Calculated properties

Te-substituted 2H-WSe2 (P63/mmc, 2.08% of Se replaced, N_Te = 6.7×10²⁰ cm⁻³), bulk layered material, ordered neutral dopants, lattice constants fixed at pristine r2SCAN+rVV10 values, SOC neglected / TASK on r2SCAN+rVV10 geometries (remark: not checked against measurements) / number of free carriers per dopant in the host's bands: 0.00
amorphous indium-zinc oxide (1:2 In:Zn), O atom (bonded to 1 In and 3 Zn; 3.47 Å from the defect) at interstitial H (charge -1; as a hydroxyl; nearest metals Zn at 2.4 Å, Zn at 2.4 Å, In at 2.6 Å, In at 2.7 Å and Zn at 2.7 Å) / r2SCAN (remark: such values missed their lab check; a learned potential made the glass; it may ionize in a larger cell; metals trap two of the electrons, and in HSE06 such forms are almost never as stable as charge +1; includes a lasting rearrangement of the glass) / quadrupole coupling C_Q of ¹⁷O: -2.94 MHz / field-gradient asymmetry η: 0.47
strontium- and zirconium-codoped wurtzite AlN, with 12.5% and 12.5% of cation sites occupied, respectively, stress-free, single Al36Sr6Zr6N48 special quasirandom structure, collective polarization reversal through the hexagonal-BN-like intermediate / r2SCAN (remark: not checked against measurements) / switching barrier: 219.4 meV per formula unit / energy of the reversed state relative to the start, with the dopants left in place: -14.1 meV per formula unit / spontaneous polarization (half the charge switched along c): 117.7 μC/cm²
ordered Hf0.5Zr0.5O2 (space group Pc), Ta at the Hf position, polar orthorhombic phase, Hf and Zr in alternate (001) planes, charge -1, spin 1, about C1 symmetry, nucleus: O with 1 Hf at 2.02 Å, 1 Zr at 2.08 Å and 1 Ta at 2.17 Å, 2.17 Å from the atom with the most spin / DD-PBE0 on HSE06 geometries / isotropic ¹⁷O hyperfine coupling a: 0.63 MHz / axial ¹⁷O hyperfine coupling b (A∥ = a + 2b): 1.37 MHz / quadrupole coupling eQVzz/h of ¹⁷O: 1.81 MHz / net spin on the atom (in its Voronoi cell): 0.068 electrons